[r2SCAN] NdCdPO (space group P4/nmm, tetragonal) (remark: 4f moments left out): net spin moment = 0.00 μB/atom
[r2SCAN] La3Ti2Ge2Si2N11 (space group P4_2bc, tetragonal): cell volume per atom = 14.0 Å^3/atom